DFT results

With PET-OMAD-S (machine-learned potential), we obtain for PbCdK2PSb [Pc, monoclinic] (superlattice with 2/2 periodicity) a modulus of rigidity (Hill average) of 10.44 GPa, an E_Hill of 26.67 GPa, a VRH Poisson's ratio of 0.277, a longitudinal sound velocity vl (polycrystalline) of 2.751 km s⁻¹, a S-wave velocity of the polycrystalline material of 1.527 km s⁻¹ and a Debye temperature from elastic constants of 156.3 K.

With PET-OMAD-S (machine-learned potential), we obtain for GaVScAs [Pmn21, orthorhombic] a modulus of rigidity (Hill average) of 57.41 GPa, an E_Hill of 148.1 GPa and a highest Γ-point phonon frequency of the simulation cell of 283.8 1/cm.

With Stillinger-Weber (force field), we obtain for HgCd3SeSTe2 [P3m1, trigonal] (superlattice with 1/1 periodicity) a modulus of rigidity (Hill average) of 22.93 GPa, an E_Hill of 59.29 GPa, an elastic constant C11 of 77.30 GPa, an elastic constant C12 of 32.22 GPa, an elastic constant C13 of 30.88 GPa and an elastic constant C33 of 87.50 GPa.

Calculations on InAlTi6C2 [P4/mmm, tetragonal] (superlattice with 1/1 periodicity) with PET-OMAD-S (machine-learned potential) yield a modulus of rigidity (Hill average) of 85.20 GPa and an E_Hill of 214.1 GPa.

With PET-OMat-S (machine-learned potential), we obtain for Co2Mn2SbAs [P-4m2, tetragonal] (superlattice with 1/1 periodicity) a modulus of rigidity (Hill average) of 56.59 GPa, an E_Hill of 148.6 GPa, a VRH Poisson's ratio of 0.313, a longitudinal sound velocity vl (polycrystalline) of 5.177 km s⁻¹, a S-wave velocity of the polycrystalline material of 2.702 km s⁻¹ and a Debye temperature from elastic constants of 363.7 K.

Experimentally, AlAs (F-43m) has a shear modulus of 44 GPa and a Young's modulus of 116 GPa. Calculations on wurtzite AlAs with PBE yield a modulus of rigidity (Hill average) of 38.59 GPa, an E_Hill of 97.19 GPa, an elastic constant C11 of 124.1 GPa, an elastic constant C12 of 45.08 GPa, an elastic constant C13 of 31.54 GPa and an elastic constant C33 of 141.3 GPa.

With PET-OMat-S (machine-learned potential), we obtain for CoFeB2 [Pmn21, orthorhombic] a modulus of rigidity (Hill average) of 139.4 GPa, an E_Hill of 357.9 GPa, a VRH Poisson's ratio of 0.284, a longitudinal sound velocity vl (polycrystalline) of 8.007 km s⁻¹, a S-wave velocity of the polycrystalline material of 4.399 km s⁻¹ and a Debye temperature from elastic constants of 734.3 K.

Calculations on GeSSe [P3m1, trigonal] with PET-MAD-S 1.6+D3(BJ) (machine-learned potential) yield a modulus of rigidity (Hill average) of 19.54 GPa, an E_Hill of 50.30 GPa, an elastic constant C11 of 129.0 GPa, an elastic constant C12 of 55.04 GPa, an elastic constant C13 of 12.65 GPa and an elastic constant C33 of 32.50 GPa.

With SevenNet-l3i5 (machine-learned potential), we obtain for Au2NaKRb4O2 [P4/mmm, tetragonal] (superlattice with 1/1 periodicity) a modulus of rigidity (Hill average) of 9.93 GPa, an E_Hill of 24.72 GPa, an elastic constant C11 of 33.30 GPa, an elastic constant C12 of 7.08 GPa, an elastic constant C13 of 7.74 GPa and an elastic constant C33 of 33.70 GPa.

With MACE-MPA-0 (machine-learned potential), we obtain for WGeSi [I4mm] a modulus of rigidity (Hill average) of 149.8 GPa, an E_Hill of 364.1 GPa, an elastic constant C11 of 388.1 GPa, an elastic constant C12 of 154.4 GPa, an elastic constant C13 of 107.2 GPa and an elastic constant C33 of 409.2 GPa.

With PET-OMat-S (machine-learned potential), we obtain for Al4P2AsSb [I-4, tetragonal] a modulus of rigidity (Hill average) of 38.63 GPa, an E_Hill of 97.58 GPa, an elastic constant C11 of 104.1 GPa, an elastic constant C12 of 50.23 GPa, an elastic constant C13 of 51.71 GPa and an elastic constant C33 of 102.2 GPa.

Calculations on PdAuSn4Bi4 [C2] (1 + 1 superlattice) with MACE-MPA-0 (machine-learned potential) yield a modulus of rigidity (Hill average) of 9.59 GPa, an E_Hill of 25.59 GPa, a highest Γ-point phonon frequency of the simulation cell of 124.2 1/cm, a VRH Poisson's ratio of 0.334, a longitudinal sound velocity vl (polycrystalline) of 2.006 km s⁻¹ and a S-wave velocity of the polycrystalline material of 1.002 km s⁻¹.

Calculations on MnCoNi [I4mm] with MEAM (force field) yield a modulus of rigidity (Hill average) of 69.78 GPa, an E_Hill of 185.2 GPa, an elastic constant C11 of 293.1 GPa, an elastic constant C12 of 101.7 GPa, an elastic constant C13 of 144.8 GPa and an elastic constant C33 of 238.2 GPa.

In experiments on TiO2 (P42/mnm), the shear modulus is 108.1 GPa (rutile, isotropic polycrystalline average), the Young's modulus is 293 GPa (rutile, isotropic average), the C11 is 273 GPa (rutile, single crystal, 293 K), the C12 is 177.96 GPa (rutile, single crystal, 298 K), the C13 is 148 GPa (rutile) and the C33 is 484 GPa (rutile, single crystal, 298 K, adiabatic). Calculations on rutile TiO2 [P42/mnm, tetragonal] with LDA yield a modulus of rigidity (Hill average) of 111.6 GPa, an E_Hill of 291.7 GPa, an elastic constant C11 of 294.9 GPa, an elastic constant C12 of 231.0 GPa, an elastic constant C13 of 180.1 GPa and an elastic constant C33 of 535.8 GPa.

Calculations on Nb2PSbS2 [Cm] with PET-OMAD-S (machine-learned potential) yield a modulus of rigidity (Hill average) of 48.50 GPa, an E_Hill of 122.2 GPa, a highest Γ-point phonon frequency of the simulation cell of 391.5 1/cm, a VRH Poisson's ratio of 0.260, a longitudinal sound velocity vl (polycrystalline) of 5.003 km s⁻¹ and a S-wave velocity of the polycrystalline material of 2.849 km s⁻¹.

Calculations on SnGe3Se2S2 [Pm, monoclinic] (superlattice with 1/1 periodicity) with PET-OMat-S (machine-learned potential) yield a modulus of rigidity (Hill average) of 19.64 GPa, an E_Hill of 49.40 GPa, a highest Γ-point phonon frequency of the simulation cell of 222.0 1/cm, a VRH Poisson's ratio of 0.258, a longitudinal sound velocity vl (polycrystalline) of 3.534 km s⁻¹ and a S-wave velocity of the polycrystalline material of 2.019 km s⁻¹.

With PET-MAD-S 1.6 (machine-learned potential), we obtain for MoWB4 [P-3m1] (4 + 4 superlattice) a modulus of rigidity (Hill average) of 193.9 GPa, an E_Hill of 466.4 GPa, a VRH Poisson's ratio of 0.203, a longitudinal sound velocity vl (polycrystalline) of 7.290 km s⁻¹, a S-wave velocity of the polycrystalline material of 4.451 km s⁻¹ and a Debye temperature from elastic constants of 700.0 K.

With PET-OMAD-S+D3(BJ) (machine-learned potential), we obtain for HfSeS [P-3m1, trigonal] (superlattice with 4/4 periodicity) a modulus of rigidity (Hill average) of 33.39 GPa, an E_Hill of 80.53 GPa, an elastic constant C11 of 124.4 GPa, an elastic constant C12 of 22.49 GPa, an elastic constant C13 of 17.61 GPa and an elastic constant C33 of 65.98 GPa.

With PET-OMAD-S (machine-learned potential), we obtain for PbSiSn2 [R3m] a modulus of rigidity (Hill average) of 14.54 GPa, an E_Hill of 39.14 GPa, an elastic constant C11 of 63.61 GPa, an elastic constant C12 of 31.60 GPa, an elastic constant C13 of 29.35 GPa and an elastic constant C33 of 74.20 GPa.

With PET-OMAD-S (machine-learned potential), we obtain for SnCsP [P63mc, hexagonal] a modulus of rigidity (Hill average) of 16.98 GPa, an E_Hill of 42.97 GPa, an elastic constant C11 of 51.02 GPa, an elastic constant C12 of 22.56 GPa, an elastic constant C13 of 17.99 GPa and an elastic constant C33 of 55.51 GPa.

Calculations on W2NbTaC2N2 [Pm, monoclinic] (superlattice with 2/2 periodicity) with PET-OMAD-S (machine-learned potential) yield a modulus of rigidity (Hill average) of 218.9 GPa, an E_Hill of 539.7 GPa, a VRH Poisson's ratio of 0.233, a longitudinal sound velocity vl (polycrystalline) of 6.771 km s⁻¹, a S-wave velocity of the polycrystalline material of 3.994 km s⁻¹ and a Debye temperature from elastic constants of 601.9 K.

Calculations on Ga3Al3P2As2Sb2 [Pc, monoclinic] (superlattice with 2/2 periodicity) with PET-OMAD-S (machine-learned potential) yield a modulus of rigidity (Hill average) of 33.29 GPa and an E_Hill of 84.64 GPa.

With PET-MAD-S 1.6 (machine-learned potential), we obtain for Ag3Al3Li2 [Pmmm, orthorhombic] (superlattice with 1/1 periodicity) a modulus of rigidity (Hill average) of 28.42 GPa, an E_Hill of 75.25 GPa, a VRH Poisson's ratio of 0.324, a longitudinal sound velocity vl (polycrystalline) of 4.447 km s⁻¹, a S-wave velocity of the polycrystalline material of 2.271 km s⁻¹ and a Debye temperature from elastic constants of 302.1 K.

Calculations on Ba2F2BrCl [P21/m, monoclinic] (superlattice with 2/2 periodicity) with PET-MAD-S 1.6 (machine-learned potential) yield a modulus of rigidity (Hill average) of 19.11 GPa, an E_Hill of 49.72 GPa, a VRH Poisson's ratio of 0.301, a longitudinal sound velocity vl (polycrystalline) of 3.724 km s⁻¹, a S-wave velocity of the polycrystalline material of 1.988 km s⁻¹ and a Debye temperature from elastic constants of 227.6 K.

Calculations on PtFe2B3 [Cmcm, orthorhombic] with MACE-MPA-0 (machine-learned potential) (remark: not the ground state; doubtful: it relaxed to a cell whose proportions differ from the given one's by over 8%) yield a modulus of rigidity (Hill average) of 32.32 GPa, an E_Hill of 92.83 GPa and a highest Γ-point phonon frequency of the simulation cell of 738.6 1/cm.

With PET-OMat-S (machine-learned potential), we obtain for Ni2PtIrGeSi3 [Pm, monoclinic] (superlattice with 1/1 periodicity) a modulus of rigidity (Hill average) of 76.87 GPa, an E_Hill of 200.6 GPa and a highest Γ-point phonon frequency of the simulation cell of 400.7 1/cm.

With PBEsol, we obtain for zinc-blende AlP [F-43m, cubic] a modulus of rigidity (Hill average) of 45.51 GPa, an E_Hill of 116.2 GPa, an elastic constant C11 of 127.8 GPa, an elastic constant C12 of 66.33 GPa, an elastic constant C44 of 59.19 GPa and a VRH Poisson's ratio of 0.277.

Calculations on Hg2Cd2S3Se [Amm2, orthorhombic] (superlattice with 1/1 periodicity) with Stillinger-Weber (force field) yield a modulus of rigidity (Hill average) of 30.14 GPa, an E_Hill of 77.71 GPa and a highest Γ-point phonon frequency of the simulation cell of 359.2 1/cm.

With PBE, we obtain for InGaSb2 [P-4m2] (2 + 2 superlattice) (remark: doubtful) a modulus of rigidity (Hill average) of 19.20 GPa, an E_Hill of 49.71 GPa, a VRH Poisson's ratio of 0.294, a Vickers hardness predicted by an empirical model of 2.900 GPa, a longitudinal sound velocity vl (polycrystalline) of 3.509 km s⁻¹ and a S-wave velocity of the polycrystalline material of 1.895 km s⁻¹.

Calculations on Ni2BC [Pmma, orthorhombic] (superlattice with 1/1 periodicity) with MACE-MPA-0 (machine-learned potential) yield a modulus of rigidity (Hill average) of 49.28 GPa and an E_Hill of 139.1 GPa.

With MACE-MPA-0 (machine-learned potential), we obtain for Al4WTi [F-43m, cubic] a modulus of rigidity (Hill average) of 84.14 GPa, an E_Hill of 221.5 GPa, an elastic constant C11 of 302.0 GPa, an elastic constant C12 of 150.0 GPa, an elastic constant C44 of 90.01 GPa and a highest Γ-point phonon frequency of the simulation cell of 526.5 1/cm.

Calculations on K2SnGeSb2 [P3m1] (2 + 2 superlattice) with PET-OMAD-S (machine-learned potential) yield a modulus of rigidity (Hill average) of 14.15 GPa, an E_Hill of 35.26 GPa, a VRH Poisson's ratio of 0.246, a longitudinal sound velocity vl (polycrystalline) of 3.145 km s⁻¹, a S-wave velocity of the polycrystalline material of 1.826 km s⁻¹ and a Debye temperature from elastic constants of 187.2 K.